Task: estimate the optB88-vdW//rev-vdW-DF2 result for the Si-terminated C49-TiSi2(021) slab (cell edges a < c < b) with adsorbed SiH3OCH(CH3)2 (remark: the same calculation in rev-vdW-DF2 missed its lab check on binding energies).
Answer: ΔG_ads (harmonic approximation, 200 °C, 10 Pa) 0.64 eV, ΔG_ads (harmonic approximation, 300 °C, 10 Pa) 0.90 eV and ΔG_ads (harmonic approximation, 400 °C, 10 Pa) 1.16 eV

Q: What does rev-vdW-DF2 give for Mo/N-terminated β-Mo2N(001) with adsorbed CH3NH2 (remark: this method missed its lab check on binding energies)?
A: The ΔG_ads (harmonic approximation, 200 °C, 10 Pa) is -0.20 eV, the ΔG_ads (harmonic approximation, 300 °C, 10 Pa) is 0.04 eV and the ΔG_ads (harmonic approximation, 400 °C, 10 Pa) is 0.29 eV.

Q: What does rev-vdW-DF2 give for SiH4 adsorbed on Si-terminated Mo3Si(110) (remark: this method missed its lab check on binding energies)?
A: The ΔG_ads (harmonic approximation, 200 °C, 10 Pa) is -0.20 eV, the ΔG_ads (harmonic approximation, 300 °C, 10 Pa) is 0.05 eV and the ΔG_ads (harmonic approximation, 400 °C, 10 Pa) is 0.29 eV.

Q: What does r2SCAN+rVV10//rev-vdW-DF2 give for RuF5 on the Ru/Si-terminated CsCl-type RuSi(110) surface (remark: the same calculation in rev-vdW-DF2 missed its lab check on binding energies; some starts fell apart, so it may be short-lived)?
A: The ΔG_ads (harmonic approximation, 200 °C, 10 Pa) is -3.32 eV, the ΔG_ads (harmonic approximation, 300 °C, 10 Pa) is -3.08 eV and the ΔG_ads (harmonic approximation, 400 °C, 10 Pa) is -2.84 eV.

Task: estimate the RPBE//rev-vdW-DF2 result for a MoOBr4 surface species on tetragonal MoSi2(110) with Mo and Si in the outermost layer (remark: the same calculation in rev-vdW-DF2 missed its lab check on binding energies).
Answer: ΔG_ads (harmonic approximation, 200 °C, 10 Pa) -2.12 eV, ΔG_ads (harmonic approximation, 300 °C, 10 Pa) -1.84 eV and ΔG_ads (harmonic approximation, 400 °C, 10 Pa) -1.56 eV

Q: What does rev-vdW-DF2 give for Al(CH3CH(CH2)CH3)2(hfac) adsorbed on Al-terminated θ-CuAl2(001) (hfac: hexafluoroacetylacetonate) (remark: this method missed its lab check on binding energies)?
A: The ΔG_ads (harmonic approximation, 200 °C, 10 Pa) is -1.09 eV, the ΔG_ads (harmonic approximation, 300 °C, 10 Pa) is -0.75 eV and the ΔG_ads (harmonic approximation, 400 °C, 10 Pa) is -0.41 eV.

Task: estimate the r2SCAN+rVV10//rev-vdW-DF2 result for SiH2Br2 adsorbed on the Mo(110) surface (remark: the same calculation in rev-vdW-DF2 missed its lab check on binding energies; some starts fell apart, so it may be short-lived).
Answer: ΔG_ads (harmonic approximation, 200 °C, 10 Pa) -1.79 eV, ΔG_ads (harmonic approximation, 300 °C, 10 Pa) -1.53 eV and ΔG_ads (harmonic approximation, 400 °C, 10 Pa) -1.28 eV

Task: estimate the optB88-vdW//rev-vdW-DF2 result for cyclo[CH(CH(CH3)2)CH2CH2CH(CH3)CH2CH2] adsorbed on Ru(10-11) (remark: the same calculation in rev-vdW-DF2 missed its lab check on binding energies).
Answer: ΔG_ads (harmonic approximation, 200 °C, 10 Pa) -0.19 eV, ΔG_ads (harmonic approximation, 300 °C, 10 Pa) 0.07 eV and ΔG_ads (harmonic approximation, 400 °C, 10 Pa) 0.33 eV